| Formula | Symmetry | System | Theory | Remark | Result |
|---|---|---|---|---|---|
| AlN (aluminum nitride) | F-43m, cubic | Sb on N's site at the intrinsic stacking fault on (111), charge 0, relative to its site in the bulk | r2SCAN (VASP) | not checked against measurements | site energy (0.3 Å from the fault's middle towards the anion face, in hexagonal stacking) 0.352 eV; site energy (2.2 Å from the fault's middle towards the cation face, in hexagonal stacking) 0.112 eV; site energy (2.8 Å from the fault's middle towards the anion face, in cubic stacking) 0.107 eV; site energy (4.7 Å from the fault's middle towards the cation face, in cubic stacking) -0.142 eV; site energy (12.3 Å from the fault's middle towards the cation face, in cubic stacking) 0.009 eV |
| Ag | Fm-3m, cubic | Sc on Ag's site at the coherent twin boundary on (111), relative to its site in the bulk | r2SCAN (VASP) | not checked against measurements | site energy (0.0 Å from the fault's middle, in hexagonal stacking) 0.003 eV; site energy (2.4 Å from the fault's middle, in cubic stacking) -0.004 eV; site energy (4.8 Å from the fault's middle, in cubic stacking) 0.000 eV |
| BP | F-43m, cubic | As on B's site at the coherent twin boundary on (111), a rotation twin, charge 0, relative to its site in the bulk | HSE06 on r2SCAN geometries (VASP) | not checked against measurements | site energy (1.0 Å from the fault's middle towards the anion face, in hexagonal stacking) 0.198 eV; site energy (1.6 Å from the fault's middle towards the cation face, in cubic stacking) -0.051 eV |